Within GGA-PBEsol, Fe substituting for Cd in wurtzite CdSe [P63mc] (1 in 18) (remark: doubtful: the moment doesn't fit the electron count, so bands are partly filled on this k-mesh) is found to have a net magnetic moment of the simulation cell (spin only) of 4.25 μB and a largest single-site spin moment (m_max) of 3.324 μB.